According to LC-ωPBE-D3(BJ)/SMD//B3LYP-D4, aqueous-phase Ge–H bond breaking by the H2F3⁻ ion in GeH(GeH3)2-H (a molecular model of germanium) (microsolvated by 3 additional H2O, c(etchant) = 1 mol/L, direct path without an adduct) (remark: this method missed its lab check; the change with temperature is unreliable; ωB97M-V's barriers for Ge and SiGe are far above those from measured etch rates) has a per-bond log10 TST rate (rate in s⁻¹) for 1 M etchant at T = 80 °C of -9.5.
At the PBE0-D3(BJ)/SMD//B3LYP-D4 level, the aqueous cleavage of the Si-O bond of Si(OH)3-OGa(OH)2(H2O) (a cluster model of a silicate of Ga) by water (3 further explicit waters, in pure water, associative path) (remark: this method missed its lab check; the change with temperature is unreliable; the metal has fewer neighbors than in many solids, so may react far more easily than its film; the metal may hold too few waters; forms with a further bridge, which can be much lower, were left out) shows a lg(k/s⁻¹) per bond from Eyring theory in pure H2O at 80 °C of 0.8 and a lg(k/s⁻¹) per bond from Eyring theory in pure H2O at 160 °C of 2.7.
At the LC-ωPBE-D3(BJ)/SMD//B3LYP-D4 level, aqueous Si-C hydrolysis of low-k OSG (cluster model SiF3-CH3) (no further explicit waters, etchant at 1 mol/L, direct path with no adduct) (remark: this method missed its lab check; the change with temperature is unreliable) shows a lg(k/s⁻¹) per bond from Eyring theory in pure H2O at 80 °C of -16.4 and a lg(k/s⁻¹) per bond from Eyring theory in pure H2O at 160 °C of -11.9.
At the PBE0-D3(BJ)/SMD//B3LYP-D4 level, the aqueous cleavage of the Hf-O bond of Hf(OH)3-OY(OH)2(H2O) (a cluster model of doped or mixed HfO2) by water (hydrolysis pathway, in pure water, 3 extra water molecules treated explicitly) (remark: this method missed its lab check; the change with temperature is unreliable; the metal has fewer neighbors than in many solids, so may react far more easily than its film; the metal may hold too few waters; ωB97M-V's barriers on metals are below measured ones; forms with a further bridge, which can be much lower, were left out) shows a lg(k/s⁻¹) per bond from Eyring theory in pure H2O at 80 °C of 4.5 and a lg(k/s⁻¹) per bond from Eyring theory in pure H2O at 160 °C of 5.8.
According to DLPNO-CCSD(T)/CBS//B3LYP-D4 plus ωB97M-V/SMD solvation, the aqueous cleavage of the Si-As bond of SiH2(OH)-AsH2 (a cluster model of arsenic-doped silicon) by OH⁻ (explicit solvation by 3 further H2O, 1 mol dm⁻³ etchant, by an associative mechanism) (remark: this method missed its lab check; the change with temperature is unreliable) has a per-bond log10 TST rate (rate in s⁻¹) for 1 M etchant at T = 80 °C of 3.7.
According to LC-ωPBE-D3(BJ)/SMD//B3LYP-D4, the aqueous cleavage of the Ge-O bond of GeF3-OGe(OH)3 (a cluster model of GeO2) by H2O2 (keeping its O-O bond) (3 further explicit waters, etchant at 1 mol/L, associative path) (remark: this method missed its lab check; the change with temperature is unreliable) has a per-bond log10 TST rate (rate in s⁻¹) for 1 M etchant at T = 80 °C of 6.7.
According to r2SCAN-D4/SMD//B3LYP-D4, the aqueous oxidation of the Ge-Si bond of GeHF2-SiH3 (a cluster model of SiGe) by HO2⁻ (3 further explicit waters, etchant at 1 mol/L, multistep oxidation) (remark: this method missed its lab check; the change with temperature is unreliable; ωB97M-V's barriers for Ge and SiGe are far above those from measured etch rates) has a per-bond log10 TST rate (rate in s⁻¹) for 1 M etchant at T = 80 °C of 5.9.
At the PBE0-D3(BJ)/SMD//B3LYP-D4 level, the breaking of the Si-O bond in a cluster model of SiO2, Si(OH)2F-OSi(OH)3, on reaction with NH3 in the aqueous phase (explicit solvation by 3 further H2O, 1 mol dm⁻³ etchant, by an associative mechanism) (remark: this method missed its lab check; the change with temperature is unreliable) shows a per-bond log10 TST rate (rate in s⁻¹) for 1 M etchant at T = 80 °C of -1.8.
At the r2SCAN-D4/SMD//B3LYP-D4 level, aqueous silicon–silicon bond oxidation in the Si(SiH3)F2–SiH3 cluster model of Si with peracetic acid as the oxidizer (extra explicit H2O: 3, etchant: 1 mol/L, reaction type: multistep oxidation) (remark: this method missed its lab check; the change with temperature is unreliable) shows a per-bond log10 TST rate (rate in s⁻¹) for 1 M etchant at T = 80 °C of 7.1.
At the LC-ωPBE-D3(BJ)/SMD//B3LYP-D4 level, the aqueous-phase Si–O bond-breaking reaction between H3PO4 and Si(OH)F2-OH (explicit solvation by 3 further H2O, 1 mol dm⁻³ etchant, by an associative mechanism) (remark: this method missed its lab check; the change with temperature is unreliable) shows a per-bond log10 TST rate (rate in s⁻¹) for 1 M etchant at T = 80 °C of 5.5 and a per-bond log10 TST rate (rate in s⁻¹) for 1 M etchant at T = 160 °C of 4.9.
At the ωB97M-V/C-PCM//B3LYP-D4 level, Ta–N bond breaking by acid (H3O⁺) hydrolysis at an oxidized tantalum nitride surface in water (cluster model: TaO(OH)2-NHTaO(OH)2) (hydrolysis reaction, 3 additional explicit waters, etchant concentration 1 mol/L) (remark: this method missed its lab check; the change with temperature is unreliable; the metal has fewer neighbors than in many solids, so may react far more easily than its film; the metal may hold too few waters; ωB97M-V's barriers on metals are below measured ones; forms with a further bridge, which can be much lower, were left out) shows a per-bond log10 TST rate (rate in s⁻¹) for 1 M etchant at T = 80 °C of 5.5 and a per-bond log10 TST rate (rate in s⁻¹) for 1 M etchant at T = 160 °C of 6.9.
At the LC-ωPBE-D3(BJ)/SMD//B3LYP-D4 level, Si-N acid hydrolysis of Si(NHSiH3)(OSiH3)(OH)-NHSiH3 (SiON cluster model) by H3O⁺(aq) (explicit solvation by 3 further H2O, 1 mol dm⁻³ etchant, by an associative mechanism) (remark: this method missed its lab check; the change with temperature is unreliable; ωB97M-V's Si-N barriers are far below those from measured etch rates) shows a per-bond log10 TST rate (rate in s⁻¹) for 1 M etchant at T = 80 °C of 3.7 and a per-bond log10 TST rate (rate in s⁻¹) for 1 M etchant at T = 160 °C of 3.2.
At the PBE0-D3(BJ)/SMD//B3LYP-D4 level, Si–O bond cleavage in SiH3–OSiH3 (hydrogen silsesquioxane cluster model) by F⁻ in aqueous solution (explicit solvation by 3 further H2O, 1 mol dm⁻³ etchant, by an associative mechanism) (remark: this method missed its lab check; the change with temperature is unreliable; rough, as its top isn't a saddle) shows a per-bond log10 TST rate (rate in s⁻¹) for 1 M etchant at T = 80 °C of 1.5.
According to DLPNO-CCSD(T)/CBS//B3LYP-D4 plus ωB97M-V/SMD solvation, the aqueous reaction of water with the Al2O3 model cluster Al(OH)2(H2O)-OAl(OH)2(H2O) that breaks the Al–O bond (hydrolysis pathway, in pure water, 3 extra water molecules treated explicitly) (remark: this method missed its lab check; the change with temperature is unreliable; the metal has fewer neighbors than in many solids, so may react far more easily than its film; the metal may hold too few waters; ωB97M-V's barriers on metals are below measured ones; forms with a further bridge, which can be much lower, were left out) has a lg(k/s⁻¹) per bond from Eyring theory in pure H2O at 80 °C of 6.7 and a lg(k/s⁻¹) per bond from Eyring theory in pure H2O at 160 °C of 6.0.
At the PBE0-D3(BJ)/SMD//B3LYP-D4 level, the wet-etch step in which aqueous Cl⁻ breaks the Al-N bond of the AlN cluster model Al(OH)2(H2O)-NHAl(OH)2(H2O) (3 additional explicit waters, etchant concentration 1 mol/L, via initial coordination of the entering group to the metal) (remark: this method missed its lab check; the change with temperature is unreliable; the metal has fewer neighbors than in many solids, so may react far more easily than its film; the metal may hold too few waters; ωB97M-V's barriers on metals are below measured ones; forms with a further bridge, which can be much lower, were left out) shows a per-bond log10 TST rate (rate in s⁻¹) for 1 M etchant at T = 80 °C of 3.5.
At the DLPNO-CCSD(T)/CBS//B3LYP-D4 plus ωB97M-V/SMD solvation level, the aqueous cleavage of the Si-O bond of Si(OCH3)2(CH=CH2)-OCH3 by OH⁻ (explicit solvation by 3 further H2O, 1 mol dm⁻³ etchant, by an associative mechanism) (remark: this method missed its lab check; the change with temperature is unreliable) shows a per-bond log10 TST rate (rate in s⁻¹) for 1 M etchant at T = 80 °C of 0.1.